Simulation summary

Crystal, Symmetry, Case, Method, Remark, Result, measured
CsCl-type cobalt monosilicide, -, -, r2SCAN meta-GGA, -, ΔEf -0.3 eV atom⁻¹, CoSi (P213): formation enthalpy -100 kJ/mol (298 K)
YMnB₂, Pnma, -, r2SCAN meta-GGA, -, "magnetization allowing for noncollinear spins 0.00 T; energy gain of the most stable spin configuration, collinear or otherwise, over ferromagnetic alignment 41 meV per magnetic atom", -
Cu4TeS, C2221, -, r2SCAN+rVV10, -, bulk modulus K 82 GPa, -
Ga3AlN4, I-42m, -, HSE06 hybrid DFT, -, theoretical bandgap 3.6 eV, "Al0.25Ga0.75N (alloy, amorphous): optical gap 4.1 eV (film, from transmission cutoff near 300 nm, UV-visible transmission)"
Mg₃BeS₄, Pmn2₁, -, DD-RSH-CAM, -, "theoretical smallest vertical gap relative to the band gap Eg, both from DD-RSH-CAM 0.00 eV", -
BaNbF₆, R-3, -, r2SCAN meta-GGA, -, ΔEf -3.7 eV atom⁻¹, -
Yb₂Mo₃O₁₂, P-42₁m, -, r2SCAN meta-GGA, -, crystal density 4.94 g cm⁻³; decomposition energy ΔEd (compound minus competing phases) -34 meV per atom; E_coh 5.81 eV atom⁻¹, -
Ca₂Sc₂InO₂, I4/mmm, -, r2SCAN meta-GGA, -, largest local moment 0.24 μB; magnetization 0.16 T; magnitude of the spin polarization at the Fermi level 24 %, -
Sr7Mg4Cd13As16, P3m1, -, r2SCAN+rVV10, -, ΔEf -0.8 eV atom⁻¹, -
KP₄N₇, Pnma, -, r2SCAN meta-GGA, -, ΔEf -0.6 eV atom⁻¹, -
orthorhombic calcium titanate(001) surface, -, -, r2SCAN meta-GGA, -, E_vac − E_VBM 6.4 eV, -
RhZnSb, R-3m, -, r2SCAN+rVV10, -, ΔEf -0.4 eV atom⁻¹, -
BiRhTi₄Sn₁₄O₄₀, P-1, -, r2SCANh, -, crystal density 6.65 g cm⁻³, -
Na₂Li₂ZnTeO₆, C2/m, -, r2SCAN meta-GGA, -, net spin moment 0.0 Bohr magnetons per atom, -
Re2FeNi12Ir8B6, Fm-3m, "(111) surface, slab: large", r2SCAN meta-GGA, -, energy of adsorption of H₂O (r²SCAN meta-GGA) -0.66 eV, -
Cd2Zn2PSe2Br, Pc, Li on Zn's site, "derived from HSE06, and from the study of a defect (r2SCAN+rVV10, against HSE06's band edges, with one trapped carrier's self-interaction removed)", -, "impurity acceptor level depth, measured from the closest band edge 0.88 eV", -
La₂Sm₂CdZnPdPtO₁₂, P-1, -, HSEsol, 4f levels left out, theoretical smallest direct gap 3.09 eV; theoretical energy gap including spin-orbit interaction 2.99 eV, -
Cu₇CoW₈O₃₂, P1, -, r2SCAN meta-GGA, -, ΔEf -1.8 eV atom⁻¹, -
NiVO₃, P-1, -, r2SCAN+U, -, volume 10 Å3/atom, -
Cs₂PtO₂, I4/mmm, -, r2SCAN+rVV10, -, volume 27 Å3/atom, -
NaCd26Se26At, F-43m, -, HSEsol, -, crystal density 5.63 g cm⁻³; decomposition energy ΔEd (compound minus competing phases) 27 meV per atom, -
AgIn5Hf2(BO3)8, R-3, -, "r2SCAN, harmonic", -, "min. optical phonon freq. at Γ (DFT-r2SCAN, neg. if imag.) 38 cm⁻¹; frequency of the top phonon branch at Γ at the r2SCAN level, ignoring LO-TO splitting 1264 cm⁻¹; lowest cell-doubling phonon frequency (r2SCAN, negative if imaginary) 17 cm⁻¹; frequency of the most unstable phonon mode from r2SCAN (negative, or 0 if all modes are stable) 0 cm⁻¹; highest lattice vibrational frequency from the r2SCAN meta-GGA 1392 cm⁻¹; average phonon frequency (r2SCAN) 517 cm⁻¹", -
Ti₂Mo₃N₆, P6₃/mcm, -, r2SCAN meta-GGA, the magnetic order is undecided, largest local moment 0.19 μB; magnetization 0.07 T; magnitude of the spin polarization at the Fermi level 21 %; ferromagnetic stabilization energy relative to the lowest competing magnetic order 2 meV per magnetic atom, -
Ca13Pb2Ti15Tc2O48, P1, (001) surface, r2SCAN meta-GGA, may be polar, surface energy per unit area 1.1 J/m2, -
CrUO4, Pbcn, -, r2SCAN+U, -, modulus of rigidity (G) 74 GPa; Young's modulus of elasticity 196 GPa, -
Cd₃TeS₂, Fdd2, -, G₀W₀@r2SCAN, -, theoretical Eg^G₀W₀ 1.91 eV, -
Tm₇P₃S₆, P-31m, "gap: HSE06, wavelength: 589, thickness: 500", r2SCAN+rVV10, 4f levels left out, theoretical Kane energy parameter of the lowest vertical band-to-band transition 2.44 eV, -
Ba₄AgCu₃S₄F₄(100) surface, P4/nmm, -, r2SCAN meta-GGA, -, surface energy per unit area 0.6 J/m2, -
B₂SO₆(10-14) surface, R32, -, r2SCAN+rVV10, -, surface energy per unit area 0.1 J/m2, -
Ca₄(CN₂)N₂, P2/m, -, HSE06 hybrid DFT, -, net spin moment 0.0 Bohr magnetons per atom, -
SbTe₂, C2/m, -, r2SCAN+D4, -, modulus of rigidity (G) 7 GPa; Young's modulus of elasticity 18 GPa, -
Sc₄Zr₄C₇, I4/mmm, -, r2SCAN meta-GGA, -, crystal density 5.03 g cm⁻³; decomposition energy ΔEd (compound minus competing phases) 65 meV per atom; E_coh 6.91 eV atom⁻¹; density of states at the Fermi level 0.16 per eV per atom, -